DFT results

crystal	space group	case	expt.	functional	surface energy σ [J/m²]
SC16 GaAs	Pa-3	(110) surface, 12.2 Å film	GaAs (zinc-blende, F-43m): surface energy 0.86 J/m² ((110) face)	Tersoff (force field)	0.70